{"formula": "Mo", "sg": "Im3̄m", "case": "Au solute atom at the (110) surface, Au adatom at the step of unreconstructed vicinal (5 4 1̄), 11.5 Å wide terraces, one Au every 8.1 Å along the [11̄1] step direction", "xc": "PBEsol", "remark": "converged only to about 0.04 eV", "change in the work function from the clean surface's [eV]": 0.10}
{"formula": "bare Cu(100) surface", "case": "C atom (bonded to H and 2 C, and to Cu of the surface; one of 3 alike) of intact adsorbed pyridine, surface coverage 0.99 nm⁻²", "xc": "RPBE ΔSCF on r²SCAN+rVV10 geometries", "remark": "not checked against measurements", "core-level C 1s binding-energy shift (relative to C bonded to H and 2 C in gaseous pyridine, a mean over 3 such atoms, after adding the adsorbate-free surface's work function) [eV]": -2.06}